DFT results

Si(001)-2×1 surface without adsorbates, band of the symmetric Si-H stretch of SiH3 bonded to Ge (one mode per cell) at the reacting site after the step SiH4(g) → SiH3* + H* (at neighbouring atoms of two dimers in one row (bare Ge and bare Ge)), lateral cell size 2.4 nm² by r2SCAN+rVV10 (remark: the product may have lower forms) → mean internuclear distance r of the bonds taking part in the stretch 1.483 Å, longitudinal Cartesian force constant between the bonded atoms 16.9 eV/Å²
amorphous SiO2 slab bearing 4.1 OH per square nanometer of surface, band of the antisymmetric C-H stretch of CH2 bonded to C and N (mixed with the symmetric C-H stretch of CH3 bonded to C; 2 modes per cell) at the reacting site after the step O-H* + O-Hf(NEtMe)3* → (O)2Hf(NEtMe)2* + HNEtMe (earlier: Hf(NEtMe)4 binds at O-H and loses NEtMe as HNEtMe), lateral cell size 1.5 nm² by PBEsol (remark: one small patch, and a learned potential made the glass; the product may have lower forms) → mean internuclear distance r of the bonds taking part in the stretch 1.107 Å